Computed values

At the HSE06 level, K on Ga's site in beta-Ga2O3 in C2/m (octahedral Ga site, charge -2) shows a shortest K–O interatomic distance of 2.29 Å, a bond-stretching force constant k between K and its nearest O neighbor of 6.7 eV/Å², a distance from K to each of its 2nd to 3rd closest O neighbors of 2.36 Å, a radial force constant k_r between K and each of the 2nd to 3rd closest neighbouring O atoms of 5.1 eV/Å², a K–O distance (4th to 5th nearest O atoms) of 2.44 Å and a radial spring constant between potassium and the 4th to 5th closest oxygen atoms of 3.4 eV/Å².